mercurous tungstate (C2/c) / LDA / volume 15.4 Å³/atom
HfLiSe2 (P-3m1) / PET-OMAD-S (machine-learned potential) / volume 19.1 Å³/atom